Compound; Functional; Result
cubic rubidium fluoride (100) on a cubic germanium(100) substrate; r²SCAN+rVV10 with HSE06 band edges; "valence band offset (RbF relative to Ge) -5.82 eV; conduction band offset (RbF relative to Ge) 1.25 eV"
P63/mmc InSe(0001) on P63/mmc MoS2(0001); r²SCAN+rVV10 with HSE06 band edges; "valence band offset (InSe relative to MoS2) 0.0194 eV; conduction band offset (InSe relative to MoS2) -0.305 eV"